Calculated properties

compound	space group	case	method	result
LaAuGa2	R-3m	-	AM05	density of states N(E) averaged over approximately E$_{F}$ ± 0.2 eV 0.477 states/eV per atom; ⟨v$_{F}$⟩ 5.400 10⁵ m/s
PbSiSn$_{2}$	I$\bar{4}$2d	-1% [110] uniaxial strain	DFT (PBEsol)	density of states N(E) averaged over approximately E$_{F}$ ± 0.2 eV 0.078 states/eV per atom; elastic strain energy 0.629 meV/atom; uniaxial stress σ (positive in tension) -0.628 GPa
white tin (tin)	-	-	r2SCAN+D3(BJ)-ATM	density of states N(E) averaged over approximately E$_{F}$ ± 0.2 eV 0.430 states/eV per atom; ⟨v$_{F}$⟩ 13.45 10⁵ m/s; direction-averaged ω$_{p}$ 9.059 eV; bare in-plane plasma frequency ω$_{p}$,ab 9.322 eV; intraband plasma energy for polarisation parallel to the c axis 8.509 eV; (ρλ)_avg over directions 8.808 10⁻¹⁶ Ω m²
SeTeZr	C2/m	-	rVV10	density of states N(E) averaged over approximately E$_{F}$ ± 0.2 eV 0.162 states/eV per atom
GaNiTa	P$\bar{6}$2m	-	HSE03	density of states N(E) averaged over approximately E$_{F}$ ± 0.2 eV 0.294 states/eV per atom
AlNiPtZn	I$\bar{4}$m2	-	v2-sregTM	density of states N(E) averaged over approximately E$_{F}$ ± 0.2 eV 0.319 states/eV per atom; ⟨v$_{F}$⟩ 7.500 10⁵ m/s
Au$_{2}$PdSn$_{4}$	R$\bar{3}$m	+2% [0001] uniaxial strain	DFT-LDA	density of states N(E) averaged over approximately E$_{F}$ ± 0.2 eV 0.421 states/eV per atom
CuIrN$_{2}$Sr$_{2}$	Pmmm	-	optB88-vdW	density of states N(E) averaged over approximately E$_{F}$ ± 0.2 eV 0.293 states/eV per atom